Computed values

crystal & case & theory & remark & E$_{seg}$^FS (substitutional site in bulk Ru → most stable site on either fracture surface, negative = bound) [eV] \\
\hline
hcp-Ru STGB (10$\bar{1}$1)[1$\bar{2}$10] with Hf solute & Γ = 1/0.66 atoms/nm² & r²SCAN & not checked against measurements & -1.17 \\